Simulation summary

Q: What does HSE06 give for MgGa2GeN4 (#38)?
A: The computed band gap Eg is 1.72 eV.